{"formula": "InHF2", "sg": "P63/mmc", "xc": "mBJ", "harmonic average of the effective mass of holes over crystal directions [m₀]": 2.551}
{"formula": "InScSi2O7", "sg": "Imma", "xc": "LAK", "harmonic average of the effective mass of holes over crystal directions [m₀]": 1.159}
{"formula": "ScAgSe2", "sg": "C2/m", "xc": "r2SCAN", "harmonic average of the effective mass of holes over crystal directions [m₀]": 0.336, "energy per atom referenced to the P3m1 structure [meV atom⁻¹]": -2.74}
{"formula": "Ba2Al3GaSe8 (barium aluminum gallium selenide)", "sg": "Pm", "xc": "optB86b-vdW", "harmonic average of the effective mass of holes over crystal directions [m₀]": 0.839}
{"formula": "Mg4Hg3CdS2Se6", "sg": "Cm", "xc": "PBEsol+D3(BJ)", "harmonic average of the effective mass of holes over crystal directions [m₀]": 0.230}
{"formula": "C9H4Cl3IO", "sg": "P-1", "case": "at 1.5 GPa", "xc": "r²SCAN+D3(BJ)", "harmonic average of the effective mass of holes over crystal directions [m₀]": 2.259}
{"formula": "MgSnN2 (magnesium tin nitride)", "sg": "R-3m", "xc": "r²SCAN+D3(BJ)", "harmonic average of the effective mass of holes over crystal directions [m₀]": 0.959}
{"formula": "AlMg2NaSeS3", "sg": "Cm", "case": "-2% biaxial strain in the (010) plane", "xc": "GLLB-SC", "remark": "doubtful", "harmonic average of the effective mass of holes over crystal directions [m₀]": 1.929}
{"formula": "LaScAl2O6 (lanthanum scandium aluminum oxide)", "sg": "P4/mmm", "case": "+1.5% shear strain between [100] and [001]", "xc": "AM05", "harmonic average of the effective mass of holes over crystal directions [m₀]": 0.766, "ΔE vs. the undeformed cell [meV atom⁻¹]": 0.934, "shearing stress [GPa]": 1.982}
{"formula": "C18H24N2O4", "sg": "P-1", "case": "at 2 GPa", "xc": "rVV10", "remark": "doubtful", "harmonic average of the effective mass of holes over crystal directions [m₀]": 1.402}
{"formula": "MnTl2SiS4", "sg": "I-42m", "xc": "r2SCAN", "remark": "doubtful", "harmonic average of the effective mass of holes over crystal directions [m₀]": 2.292}
{"formula": "BeHgZn2Se4 (beryllium mercury zinc selenide)", "sg": "R3m", "case": "+3% uniaxial strain along [0001], other dimensions held", "xc": "r2SCAN", "harmonic average of the effective mass of holes over crystal directions [m₀]": 0.286, "ΔE vs. the undeformed cell [meV atom⁻¹]": 7.990, "uniaxial stress (+ tensile, − compressive) [GPa]": 3.707}